Computed values

* single Ag adatom on Pt(111) with both in-plane lattice constants reduced by 3%: RPBE (remark: not checked against measurements) lowest hopping diffusion barrier 0.079 eV
* a single Hf adatom on bare MgO(100): PBEsol (remark: the same calculation in r2SCAN+rVV10 missed its lab check on barriers; the program warned about an electronic state; assumes that the spin changes freely along the path) lowest hopping diffusion barrier 0.785 eV
* a single Ni adatom on Rh(111) under 1.5% of biaxial compression: RPBE (remark: not checked against measurements; functionals disagree on its spin) lowest hopping diffusion barrier 0.143 eV
* single Ag adatom on Cu(110) with both in-plane lattice constants reduced by 3%: PBEsol (remark: not checked against measurements) lowest hopping diffusion barrier 0.295 eV, E_d (hopping, second easiest direction) 0.940 eV, activation barrier for atomic exchange between the adatom and the surface layer 0.317 eV
* lone Sn ad-atom on W(110): PBEsol (remark: the same calculation in r2SCAN+rVV10 missed its lab check on barriers) lowest hopping diffusion barrier 0.462 eV
* a single Hf adatom on Au(111): RPBE (remark: the same calculation in r2SCAN+rVV10 missed its lab check on barriers; the adatom is metastable, as it's lower once it enters or rearranges the surface) lowest hopping diffusion barrier 0.052 eV, activation barrier for atomic exchange between the adatom and the surface layer 0.056 eV
* single Sn adatom on clean AlN(101̄0): PBEsol (remark: the same calculation in r2SCAN+rVV10 missed its lab check on barriers; assumes that the spin changes freely along the path) lowest hopping diffusion barrier 0.317 eV, E_d (hopping, second easiest direction) 1.558 eV
* a single W adatom on two layers of pseudomorphic Pt on Ir(111): RPBE (remark: not checked against measurements; the added element's arrangement is assumed) lowest hopping diffusion barrier 0.172 eV, activation barrier for atomic exchange between the adatom and the surface layer 0.617 eV
* lone F ad-atom on Al(110): r2SCAN+rVV10 (remark: this method missed its lab check on barriers) lowest hopping diffusion barrier 0.244 eV, E_d (hopping, second easiest direction) 0.560 eV
* lone P ad-atom on Pd(111): r2SCAN+rVV10 (remark: this method missed its lab check on barriers; the slab's magnetism may be an artefact) lowest hopping diffusion barrier 0.291 eV
* a single B adatom on bare NiSi(010), in the setting Pnma, whose b is the shortest axis: rev-vdW-DF2 (remark: the same calculation in r2SCAN+rVV10 missed its lab check on barriers; a lower route may have been missed; it lies within the top layers, so is no ordinary adatom; probably depends on the cell's size; the thin slab distorts; the surface is metastable, as it has a lower form) lowest hopping diffusion barrier 0.702 eV, E_d (hopping, second easiest direction) 1.162 eV